Calculated properties

Q: What does mBEEF give for Y<sub>2</sub>Ge<sub>2</sub>O<sub>7</sub> (yttrium pyrogermanate) (C2/m)?
A: The formation enthalpy is -2.9 eV/atom.